- Si, V(Si)-N(Si) pair, charge 0, spin 1/2, about Cs symmetry, nucleus: Si with 4 Si at 2.35 to 2.36 Å, 5.88 Å from the atom with the most spin: DD-PBE0 on HSE06 geometries atomic spin population (Voronoi partitioning) 0.015 electrons
- 4H-SiC, V(C)-As(Si) pair, 4H polytype, charge 0, spin 1/2, on the hexagonal site of Si and the quasi-cubic site of C, about Cs symmetry, nucleus: C with 4 Si at 1.88 to 1.89 Å, 1.88 Å from the atom with the most spin: r²SCAN on HSE06 geometries atomic spin population (Voronoi partitioning) 0.044 electrons
- monoclinic HfO2 (P21/c), point defect Zr(Hf), charge -1, spin 1/2, about C1 symmetry, nucleus: Hf with 7 O at 2.04 to 2.26 Å, 3.41 Å from the atom with the most spin: HSE06 atomic spin population (Voronoi partitioning) 0.005 electrons, atomic d spin population ρ_d (PAW sphere) 0.004 electrons
- β-Si3N4 (P63/m), Si on N's site next to a vacancy of N, charge -1, spin 1/2, on the N site with 3 Si at a mean 1.74 Å and the N site with 3 Si at a mean 1.74 Å, about C1 symmetry, nucleus: Si with 3 N at 1.74 to 1.78 Å and 1 Si at 2.21 Å, 4.73 Å from the atom with the most spin: HSE06 (remark: this charge is never the stable one) atomic spin population (Voronoi partitioning) 0.107 electrons, local s-channel spin population (PAW-sphere projection) 0.021 electrons, local p-channel spin population (PAW-sphere projection) 0.039 electrons, atomic d spin population ρ_d (PAW sphere) 0.003 electrons
- quartz (SiO2) (P3221), point defect As(Si), charge 0, spin 1/2, about C2 symmetry, nucleus: Si with 4 O at 1.61 to 1.62 Å, 3.09 Å from the atom with the most spin, mean of 2 alike: r²SCAN on HSE06 geometries (remark: this charge is never the stable one) atomic spin population (Voronoi partitioning) 0.003 electrons